First-principles data

At the r²SCAN level, Pu2AsS in R-3m shows a mean Bader charge (Pu) of 1.51 e, a mean Bader charge (As) of -1.59 e and a mean Bader charge (S) of -1.43 e.
According to r²SCAN, Si6Ta2V in C222 has a quadrupole coupling size (V) of 2.93 MHz and a highest NQR line (V) of 0.594 MHz.